Computed values

Q: What does HSE06 give for Ca1 La2 Se3 in No. 164?
A: The elastic constant C33 is 94.93 GPa, the elastic constant C44 is 49.94 GPa, the isotropic Poisson ratio (VRH) is 0.269, the polycrystalline longitudinal sound velocity is 4.424 km/s, the polycrystalline transverse sound velocity is 2.489 km/s and the Debye temperature (elastic) is 272.8 K.

Q: What does optPBE-vdW give for Ag2 Ca1 Ga2 Sr1 in No. 164?
A: The elastic constant C33 is 45.06 GPa, the elastic constant C44 is 20.15 GPa, the isotropic Poisson ratio (VRH) is 0.295, the polycrystalline longitudinal sound velocity is 3.587 km/s, the polycrystalline transverse sound velocity is 1.936 km/s and the Debye temperature (elastic) is 221.4 K.

Task: estimate the PBEsol result for Li1 Na3 Se2 in No. 115.
Answer: elastic constant C33 49.47 GPa, elastic constant C44 10.61 GPa, isotropic Poisson ratio (VRH) 0.289, polycrystalline longitudinal sound velocity 4.081 km/s, polycrystalline transverse sound velocity 2.224 km/s and Debye temperature (elastic) 256.0 K

Task: estimate the PBEsol result for Au1 Hf1 Zr4 in No. 123.
Answer: elastic constant C33 145.9 GPa, elastic constant C44 61.58 GPa, isotropic Poisson ratio (VRH) 0.340, polycrystalline longitudinal sound velocity 4.131 km/s, polycrystalline transverse sound velocity 2.036 km/s and Debye temperature (elastic) 246.2 K

Task: estimate the PBE0 result for H1 Sc1 Se1 in No. 187.
Answer: elastic constant C33 220.1 GPa, elastic constant C44 79.42 GPa, isotropic Poisson ratio (VRH) 0.192, polycrystalline longitudinal sound velocity 6.397 km/s, polycrystalline transverse sound velocity 3.950 km/s and Debye temperature (elastic) 541.2 K

Q: What does PBEsol give for Cu2 Hf1 Si2 in No. 139?
A: The elastic constant C33 is 254.9 GPa, the elastic constant C44 is 71.10 GPa, the ħω_p (directional average) is 3.448 eV, the ab-plane unscreened plasma frequency is 3.624 eV, the intraband plasma frequency ω_p (E ∥ c) is 3.064 eV and the ρ_0λ averaged over transport directions is 21.21 10⁻¹⁶ Ω m².

Task: estimate the PBEsol result for Ca1 Cl4 Fr2 in No. 139.
Answer: elastic constant C33 37.16 GPa, elastic constant C44 4.60 GPa, isotropic Poisson ratio (VRH) 0.309, polycrystalline longitudinal sound velocity 2.713 km/s, polycrystalline transverse sound velocity 1.427 km/s and Debye temperature (elastic) 144.7 K

Q: What does PBEsol give for As2 Mg1 in No. 98?
A: The elastic constant C33 is 85.31 GPa, the elastic constant C44 is 22.47 GPa and the isotropic Poisson ratio (VRH) is 0.324.